DFT results

Compound & Functional & Theoretical optical band gap (G0W0-BSE) [eV] & Lowest direct exciton energy (G0W0+BSE) [eV] & Theoretical exciton binding energy included in the optical gap [eV] & observed \\
\hline
rock salt LiI & G0W0 with the Bethe-Salpeter equation (from r²SCAN) & 6.04 & 6.04 & 0.40 & band gap 6.1 eV (rock salt, mostly low-temperature values) \\